DFT results

formula	symmetry	method	formation energy referenced to the R-3 phases of GaInO<sub>3</sub> and GaScO<sub>3</sub> [meV atom⁻¹]
Ga<sub>2</sub>ScInO<sub>6</sub>	#146	PBE	5.002